formula & space group & case & method & remark & result \\
\hline
Mn3Cu4Ge2 & P-62m & - & PBEsol & - & electronic DOS in a window of about ±0.4 eV centered on the Fermi energy 0.591 states/eV per atom; spin polarization near the Fermi level -29.73 %; largest atomic spin magnetic moment 2.984 μ_B \\
AgTi$_4$C$_3$ & P6$_3$/mmc & - & r²SCAN+SOC & - & electronic DOS in a window of about ±0.4 eV centered on the Fermi energy 0.431 states/eV per atom \\
Pd$_4$Ca$_2$Ge$_3$Si & C222 & zirconium dopant on a calcium site, 1 in every 6 substituted & r²SCAN+SOC & - & electronic DOS in a window of about ±0.4 eV centered on the Fermi energy 0.435 states/eV per atom \\
Hf4PdGa & P4/mcc & Pt substituting for Pd, 1 in 4 & PBEsol & - & electronic DOS in a window of about ±0.4 eV centered on the Fermi energy 1.061 states/eV per atom \\
FeCo2Ga & Fm-3m & Ir substituting for Ga, 1 in 8 & PBEsol & - & electronic DOS in a window of about ±0.4 eV centered on the Fermi energy 0.592 states/eV per atom; spin polarization near the Fermi level -20.00 %; total magnetic moment per cell 41.03 μ_B; largest atomic spin magnetic moment 2.742 μ_B \\
Ga$_3$InBa$_2$Ge$_4$ & P$\bar{4}$m2 & - & HSE06 & - & electronic DOS in a window of about ±0.4 eV centered on the Fermi energy 0.294 states/eV per atom \\
Sc9Ga3O2 & P-3m1 & Zn substituting for Ga (site 2 of 2), 1 in 6 & N12 & - & electronic DOS in a window of about ±0.4 eV centered on the Fermi energy 0.862 states/eV per atom \\
NiPtCo$_2$Fe$_2$ & P3m1 & neutral nickel antisite on the cobalt site (11-fold site), 36 atoms per supercell & r²SCAN & - & electronic DOS in a window of about ±0.4 eV centered on the Fermi energy 0.555 states/eV per atom; spin polarization near the Fermi level -55.09 %; total magnetic moment per cell 62.22 μ_B; largest atomic spin magnetic moment 3.141 μ_B \\
Sn$_6$Te$_3$SeS$_4$ & P1 & - & PBEsol & - & electronic DOS in a window of about ±0.4 eV centered on the Fermi energy 0.369 states/eV per atom; formation energy referenced to the C2/m phases of Sn$_3$Te$_2$S$_2$ and Sn$_3$Se$_2$S$_2$ 3.707 meV atom⁻¹ \\
IrU$_2$C$_2$ & I4/mmm & - & PBEsol+SOC & doubtful & electronic DOS in a window of about ±0.4 eV centered on the Fermi energy 1.718 states/eV per atom; largest atomic spin magnetic moment 0.499 μ_B; largest magnitude of the atomic orbital moment μ$_L$ 0.458 μ_B \\
TiAgAl2 & I-4m2 & - & HSE06 & - & electronic DOS in a window of about ±0.4 eV centered on the Fermi energy 0.615 states/eV per atom \\
Co2AlSi & Fm-3m & neutral Co-on-Al antisite, 32-atom cell & PBEsol & - & electronic DOS in a window of about ±0.4 eV centered on the Fermi energy 0.569 states/eV per atom; spin polarization near the Fermi level -5.51 %; total magnetic moment per cell 9.716 μ_B; largest atomic spin magnetic moment 0.656 μ_B \\
Ta4CN3 & P-6m2 & O substituting for N (site 1 of 2), 1 in 12 & HSE06 & - & electronic DOS in a window of about ±0.4 eV centered on the Fermi energy 0.222 states/eV per atom \\
Al$_6$PtY$_2$Ge$_4$ & R$\bar{3}$m & zinc dopant on a germanium site (7-fold site), 1 in every 16 substituted & HSE06 & doubtful & electronic DOS in a window of about ±0.4 eV centered on the Fermi energy 0.178 states/eV per atom \\
1T-SiTe2 & P-3m1 & Ni substituting for Si, 1 in 9 & r²SCAN+rVV10 & doubtful & electronic DOS in a window of about ±0.4 eV centered on the Fermi energy 0.331 states/eV per atom \\
Sn$_3$Au$_4$Ba$_2$Sb & C222 & cesium dopant on a barium site, 1 in every 6 substituted & PBEsol & - & electronic DOS in a window of about ±0.4 eV centered on the Fermi energy 0.475 states/eV per atom \\